compound	symmetry	method	result
TlScSe₂	R3̄m	r2SCAN+rVV10	elastic stiffness C11 90.9 GPa; elastic stiffness C12 26.0 GPa; elastic stiffness C13 32.6 GPa; elastic stiffness C33 93.7 GPa; elastic stiffness C44 32.4 GPa; elastic stiffness C14 12.4 GPa
Nb₂Fe₅GeB₂	P4/mbm	r²SCAN	elastic stiffness C11 384 GPa; elastic stiffness C12 129 GPa; elastic stiffness C13 120 GPa; elastic stiffness C33 281 GPa; elastic stiffness C44 147 GPa; elastic stiffness C66 139 GPa
Ca₂PtP	Amm2	r²SCAN	elastic stiffness C44 33.4 GPa; elastic stiffness C55 29.3 GPa; elastic stiffness C66 21.7 GPa
Sc3Pd4Zn	R-3m	r²SCAN	elastic stiffness C11 175 GPa; elastic stiffness C12 108 GPa; elastic stiffness C13 94.2 GPa; elastic stiffness C33 187 GPa; elastic stiffness C44 12.2 GPa; elastic stiffness C14 -4.5 GPa
SrPt4B4	I4/m	r²SCAN	elastic stiffness C11 269 GPa; elastic stiffness C12 159 GPa; elastic stiffness C13 143 GPa; elastic stiffness C33 219 GPa; elastic stiffness C44 21.2 GPa; elastic stiffness C66 48.9 GPa
Mn₃CoP₄	Pm	r²SCAN	elastic stiffness C11 299 GPa; elastic stiffness C12 44.5 GPa; elastic stiffness C13 62.8 GPa; elastic stiffness C22 204 GPa; elastic stiffness C23 65.1 GPa; elastic stiffness C33 284 GPa
Li3SbO3	I-43m	r²SCAN	elastic stiffness C11 117 GPa; elastic stiffness C12 29.7 GPa; elastic stiffness C44 55.9 GPa
Ca₇Sb₃O₂	I4/mmm	r²SCAN	elastic stiffness C11 103 GPa; elastic stiffness C12 34.4 GPa; elastic stiffness C13 39.3 GPa; elastic stiffness C33 64.2 GPa; elastic stiffness C44 35.8 GPa; elastic stiffness C66 45.9 GPa
Ba₂Sr₂P₂O	I4/mmm	r2SCAN+rVV10	elastic stiffness C11 112 GPa; elastic stiffness C12 24.8 GPa; elastic stiffness C13 24.3 GPa; elastic stiffness C33 97.3 GPa; elastic stiffness C44 23.3 GPa; elastic stiffness C66 37.5 GPa
Mn₂O₃	C2/c	r2SCAN+U	elastic stiffness C46 -1.5 GPa
Tm₃Ru	Pnma	r²SCAN	elastic stiffness C44 28.5 GPa; elastic stiffness C55 42.1 GPa; elastic stiffness C66 38.8 GPa
orthorhombic SiSe₂	-	r2SCAN+rVV10	elastic stiffness C44 6.6 GPa; elastic stiffness C55 0.7 GPa; elastic stiffness C66 10.7 GPa
NaTm(SeO₄)₂	P1̄	r²SCAN	elastic stiffness C11 123 GPa; elastic stiffness C12 29.2 GPa; elastic stiffness C13 48.7 GPa; elastic stiffness C22 137 GPa; elastic stiffness C23 53.3 GPa; elastic stiffness C33 139 GPa
ZnSe	R3m	r²SCAN	elastic stiffness C11 109 GPa; elastic stiffness C12 48.1 GPa; elastic stiffness C13 37.1 GPa; elastic stiffness C33 124 GPa; elastic stiffness C44 25.4 GPa; elastic stiffness C14 -5.2 GPa
Li₂(UO₂)₃(P₂O₇)₂	P1̄	r²SCAN	elastic stiffness C44 25.5 GPa; elastic stiffness C55 46.9 GPa; elastic stiffness C66 24.6 GPa; elastic stiffness C14 -1.0 GPa; elastic stiffness C15 -0.4 GPa; elastic stiffness C16 5.0 GPa
Sr₂NiRh₂	Cmce	r²SCAN	elastic stiffness C44 31.6 GPa; elastic stiffness C55 40.8 GPa; elastic stiffness C66 23.3 GPa
KIO₂F₂	Pca2₁	r²SCAN	elastic stiffness C11 39.2 GPa; elastic stiffness C12 18.9 GPa; elastic stiffness C13 7.3 GPa; elastic stiffness C22 34.5 GPa; elastic stiffness C23 25.2 GPa; elastic stiffness C33 36.9 GPa
FeC2O4·2H2O	C2/c	r2SCAN+U+rVV10	elastic stiffness C11 21.1 GPa; elastic stiffness C12 11.2 GPa; elastic stiffness C13 14.3 GPa; elastic stiffness C22 184 GPa; elastic stiffness C23 31.8 GPa; elastic stiffness C33 103 GPa
C₆H₁₆Cl₆N₄O₄Re	P1̄	r2SCAN+rVV10	elastic stiffness C11 37.3 GPa; elastic stiffness C12 14.9 GPa; elastic stiffness C13 13.6 GPa; elastic stiffness C22 33.0 GPa; elastic stiffness C23 12.6 GPa; elastic stiffness C33 23.0 GPa
Mg₃ZnBi	P2₁/m	r²SCAN	elastic stiffness C44 17.1 GPa; elastic stiffness C55 17.1 GPa; elastic stiffness C66 14.1 GPa; elastic stiffness C15 3.7 GPa; elastic stiffness C25 0.8 GPa; elastic stiffness C35 8.4 GPa
Hf₄C₂SbAs	P6̄m2	r²SCAN	elastic stiffness C11 219 GPa; elastic stiffness C12 139 GPa; elastic stiffness C13 123 GPa; elastic stiffness C33 282 GPa; elastic stiffness C44 125 GPa
SrRh₂GaGe	P4/nmm	r²SCAN	elastic stiffness C11 172 GPa; elastic stiffness C12 77.6 GPa; elastic stiffness C13 95.0 GPa; elastic stiffness C33 158 GPa; elastic stiffness C44 47.6 GPa; elastic stiffness C66 51.0 GPa
TaNbSe₃	P2₁/m	r²SCAN	elastic stiffness C11 97.9 GPa; elastic stiffness C12 30.9 GPa; elastic stiffness C13 45.1 GPa; elastic stiffness C22 170 GPa; elastic stiffness C23 48.8 GPa; elastic stiffness C33 143 GPa
NiCoS₄	P2/m	r2SCAN+rVV10	elastic stiffness C11 69.8 GPa; elastic stiffness C12 27.9 GPa; elastic stiffness C13 27.2 GPa; elastic stiffness C22 217 GPa; elastic stiffness C23 71.7 GPa; elastic stiffness C33 214 GPa
HfRh₇As₂	I4/mmm	r²SCAN	elastic stiffness C11 323 GPa; elastic stiffness C12 179 GPa; elastic stiffness C13 163 GPa; elastic stiffness C33 325 GPa; elastic stiffness C44 80.2 GPa; elastic stiffness C66 135 GPa
Rb₄SnO₄	P1̄	r²SCAN	elastic stiffness C45 -1.9 GPa; elastic stiffness C46 0.3 GPa; elastic stiffness C56 -0.1 GPa
Cs₄Mg₃H₁₀	Cmce	r²SCAN	elastic stiffness C44 15.1 GPa; elastic stiffness C55 14.3 GPa; elastic stiffness C66 11.8 GPa
La₂YScO₆	P2₁/c	r²SCAN	elastic stiffness C46 5.4 GPa
CaYRu₂Si₄	Pm	r²SCAN	elastic stiffness C46 -7.2 GPa
Zr₂AsTe₂	R3̄m	r2SCAN+rVV10	elastic stiffness C11 121 GPa; elastic stiffness C12 31.2 GPa; elastic stiffness C13 17.5 GPa; elastic stiffness C33 51.6 GPa; elastic stiffness C44 18.9 GPa; elastic stiffness C14 -7.1 GPa
PtInF6	P-1	r²SCAN	elastic stiffness C44 43.1 GPa; elastic stiffness C55 31.8 GPa; elastic stiffness C66 24.5 GPa; elastic stiffness C14 17.6 GPa; elastic stiffness C15 4.6 GPa; elastic stiffness C16 4.2 GPa
IrZn₂Ga	P6₃/mmc	r²SCAN	elastic stiffness C11 232 GPa; elastic stiffness C12 141 GPa; elastic stiffness C13 98.4 GPa; elastic stiffness C33 183 GPa; elastic stiffness C44 39.3 GPa